{"compound": "Mo substituting for Sc at the Σ5 (210)[001] symmetric tilt grain boundary in L12 Al3Sc", "system": "0.89 solute atoms per nm²", "method": "r2SCAN", "remark": "not checked against measurements", "E_seg (best site, relative to the matching site in bulk Al3Sc, negative if bound) [eV]": -0.42}